DFT results

N12 run on tetragonal Ag3PdBa2Sb4 (#115), Pb-on-Ag substitution (Pb(Ag)) (4-fold site), 1-in-12 replacement finished: density of states within about 0.4 eV of the Fermi level = 0.436 states/eV per atom
HSEsol run on cubic AlZrSr2O6 (#225), Ti-on-Zr substitution (Ti(Zr)), 1-in-4 replacement (remark: doubtful) finished: net spin moment of the cell = 4 μB